Computed values

Compound & Symmetry & Case & Theory & Result \\
\hline
K2S3 & Cmc21 & +2.4% uniaxial strain along [100], other dimensions held & DFT-PBEsol & lowest optical phonon at the zone centre (negative if imaginary) 61.04 cm⁻¹; mean electronic relative permittivity 4.246; long-wavelength refractive index (mean over directions) 2.061 \\
CsHTe & P21/m & - & DFT-PBEsol & calculated band gap 2.3 eV \\